Computed values

At the r²SCAN level, FeB-type zirconium monogermanide shows an interband ε2 (3 eV) of 14 and an interband ε2 (5 eV) of 12.
According to r²SCAN, orthorhombic InCu$_{6}$Mg (space group Amm2, orthorhombic) has an interband ε2 (0.5 eV) of 75, an interband ε2 (0.75 eV) of 43, an interband ε2 (1 eV) of 33, an interband ε2 (1.25 eV) of 22, an interband ε2 (1.5 eV) of 13 and an interband ε2 (2 eV) of 4.6.
According to r²SCAN, cubic RhNiTiMg (space group F-43m, cubic) has an interband ε2 (0.5 eV) of 87, an interband ε2 (0.75 eV) of 35, an interband ε2 (1 eV) of 22, an interband ε2 (1.25 eV) of 21, an interband ε2 (1.5 eV) of 19 and an interband ε2 (2 eV) of 17.
At the r²SCAN level, hexagonal InIrNb (space group P-62m, hexagonal) shows an interband ε2 (0.5 eV) of 27, an interband ε2 (0.75 eV) of 18, an interband ε2 (1 eV) of 19, an interband ε2 (1.25 eV) of 25, an interband ε2 (1.5 eV) of 31 and an interband ε2 (2 eV) of 33.
According to r²SCAN, orthorhombic Au$_{5}$RhMg$_{2}$ (space group Pbam, orthorhombic) has an interband ε2 (3 eV) of 11 and an interband ε2 (5 eV) of 5.3.
At the r²SCAN level, tetragonal Ga$_{2}$Cu$_{5}$Fe (space group P4/mmm, tetragonal) shows an interband ε2 (3 eV) of 10 and an interband ε2 (5 eV) of 7.3.
At the r²SCAN level, tetragonal Sn$_{4}$AuIr$_{3}$La$_{2}$ (space group P-4m2, tetragonal) shows an interband ε2 (3 eV) of 8.9 and an interband ε2 (5 eV) of 8.1.
According to r²SCAN, tetragonal ZnAu$_{3}$Cu$_{12}$ (space group P4/mmm, tetragonal) has an interband ε2 (3 eV) of 6.8 and an interband ε2 (5 eV) of 5.6.
According to r²SCAN, RhCu5 (space group C2/m) has an interband ε2 (0.5 eV) of 66, an interband ε2 (0.75 eV) of 44, an interband ε2 (1 eV) of 36, an interband ε2 (1.25 eV) of 39, an interband ε2 (1.5 eV) of 37 and an interband ε2 (2 eV) of 21.
According to r2SCAN+rVV10, tetragonal Na$_{3}$Cl (space group P4/mmm, tetragonal) has an interband ε2 (0.5 eV) of 0.05, an interband ε2 (0.75 eV) of 0.83, an interband ε2 (1 eV) of 1.2, an interband ε2 (1.25 eV) of 8.1, an interband ε2 (1.5 eV) of 5.7 and an interband ε2 (2 eV) of 2.9.
At the r²SCAN level, monoclinic Ga$_{2}$Sr$_{4}$Si$_{5}$ (space group P2/m, monoclinic) shows an interband ε2 (0.5 eV) of 24, an interband ε2 (0.75 eV) of 23, an interband ε2 (1 eV) of 21, an interband ε2 (1.25 eV) of 19, an interband ε2 (1.5 eV) of 18 and an interband ε2 (2 eV) of 15.
According to r²SCAN, trigonal SnGa$_{2}$Au$_{2}$Ba (space group P-3m1, trigonal) has an interband ε2 (3 eV) of 12 and an interband ε2 (5 eV) of 4.1.
At the r²SCAN level, orthorhombic Cu$_{2}$Pd$_{3}$Y$_{3}$ (space group Cmcm, orthorhombic) shows an interband ε2 (3 eV) of 12 and an interband ε2 (5 eV) of 6.9.
At the r2SCAN+rVV10 level, orthorhombic RuY$_{4}$Te$_{3}$ (space group Cmmm, orthorhombic) shows an interband ε2 (3 eV) of 8.1 and an interband ε2 (5 eV) of 10.
At the r²SCAN level, orthorhombic GaRh$_{2}$Sc$_{2}$ (space group Immm, orthorhombic) shows an interband ε2 (3 eV) of 21 and an interband ε2 (5 eV) of 8.7.
According to r²SCAN, tetragonal Sn$_{3}$AuCa$_{4}$ (space group P4/mmm, tetragonal) has an interband ε2 (0.5 eV) of 50, an interband ε2 (0.75 eV) of 26, an interband ε2 (1 eV) of 23, an interband ε2 (1.25 eV) of 19, an interband ε2 (1.5 eV) of 13 and an interband ε2 (2 eV) of 10.
At the r2SCAN+rVV10 level, rhombohedral TiSc$_{3}$Ag$_{3}$Te$_{8}$ (space group R-3m, rhombohedral) shows an interband ε2 (0.5 eV) of 5.8, an interband ε2 (0.75 eV) of 4.6, an interband ε2 (1 eV) of 6.1, an interband ε2 (1.25 eV) of 9.8, an interband ε2 (1.5 eV) of 10 and an interband ε2 (2 eV) of 7.8.
At the r²SCAN level, tetragonal PtNiLa$_{2}$C (space group P4/mmm, tetragonal) shows an interband ε2 (0.5 eV) of 36, an interband ε2 (0.75 eV) of 22, an interband ε2 (1 eV) of 19, an interband ε2 (1.25 eV) of 16, an interband ε2 (1.5 eV) of 19 and an interband ε2 (2 eV) of 14.
At the r²SCAN level, tetragonal GaZn$_{7}$Ca$_{2}$ (space group P-4m2, tetragonal) shows an interband ε2 (3 eV) of 6.7 and an interband ε2 (5 eV) of 4.7.
At the r2SCAN+rVV10 level, rhombohedral RhCa$_{2}$B (space group R3m, rhombohedral) shows an interband ε2 (3 eV) of 6.5 and an interband ε2 (5 eV) of 2.9.
At the r²SCAN level, Fe4Co2SnSi (space group P-4m2) shows an interband ε2 (0.5 eV) of 24, an interband ε2 (0.75 eV) of 9.1, an interband ε2 (1 eV) of 18, an interband ε2 (1.25 eV) of 17, an interband ε2 (1.5 eV) of 23 and an interband ε2 (2 eV) of 21.
According to r²SCAN, tetragonal AgPd$_{5}$Mg$_{4}$ (space group P4/mmm, tetragonal) has an interband ε2 (0.5 eV) of 46, an interband ε2 (0.75 eV) of 27, an interband ε2 (1 eV) of 16, an interband ε2 (1.25 eV) of 12, an interband ε2 (1.5 eV) of 11 and an interband ε2 (2 eV) of 11.
According to r²SCAN, monoclinic Pd$_{2}$MgSr$_{2}$ (space group C2/m, monoclinic) has an interband ε2 (3 eV) of 6.7 and an interband ε2 (5 eV) of 3.0.
At the r²SCAN level, cubic Sn$_{12}$Ni$_{4}$La (space group Im-3, cubic) shows an interband ε2 (3 eV) of 15 and an interband ε2 (5 eV) of 5.5.
According to r²SCAN, orthorhombic ZnAgSr$_{2}$ (space group Amm2, orthorhombic) has an interband ε2 (0.5 eV) of 73, an interband ε2 (0.75 eV) of 51, an interband ε2 (1 eV) of 27, an interband ε2 (1.25 eV) of 20, an interband ε2 (1.5 eV) of 13 and an interband ε2 (2 eV) of 8.4.
According to r²SCAN, perovskite-type Rh$_{3}$PrB has an interband ε2 (0.5 eV) of 17, an interband ε2 (0.75 eV) of 15, an interband ε2 (1 eV) of 10, an interband ε2 (1.25 eV) of 14, an interband ε2 (1.5 eV) of 18 and an interband ε2 (2 eV) of 26.
According to r²SCAN, tetragonal CdNi$_{2}$Nd$_{2}$ (space group P4/mbm, tetragonal) has an interband ε2 (0.5 eV) of 96, an interband ε2 (0.75 eV) of 59, an interband ε2 (1 eV) of 45, an interband ε2 (1.25 eV) of 30, an interband ε2 (1.5 eV) of 27 and an interband ε2 (2 eV) of 21.
According to r²SCAN, monoclinic La$_{4}$C$_{2}$N$_{5}$ (space group C2/m, monoclinic) has an interband ε2 (0.5 eV) of 5.4, an interband ε2 (0.75 eV) of 7.0, an interband ε2 (1 eV) of 5.9, an interband ε2 (1.25 eV) of 5.1, an interband ε2 (1.5 eV) of 6.6 and an interband ε2 (2 eV) of 5.0.
At the r²SCAN level, orthorhombic Ni$_{5}$SrSi$_{2}$ (space group Immm, orthorhombic) shows an interband ε2 (0.5 eV) of 68, an interband ε2 (0.75 eV) of 51, an interband ε2 (1 eV) of 40, an interband ε2 (1.25 eV) of 30, an interband ε2 (1.5 eV) of 25 and an interband ε2 (2 eV) of 16.
According to r²SCAN, tetragonal GaFeHf$_{2}$ (space group P4/mmm, tetragonal) has an interband ε2 (3 eV) of 20 and an interband ε2 (5 eV) of 10.
According to r²SCAN, orthorhombic PtSr$_{2}$Ge$_{3}$ (space group Pmm2, orthorhombic) has an interband ε2 (0.5 eV) of 20, an interband ε2 (0.75 eV) of 20, an interband ε2 (1 eV) of 18, an interband ε2 (1.25 eV) of 15, an interband ε2 (1.5 eV) of 15 and an interband ε2 (2 eV) of 17.
According to r²SCAN, Sc6Au2CO (space group Fm-3m) has an interband ε2 (3 eV) of 9.9 and an interband ε2 (5 eV) of 6.5.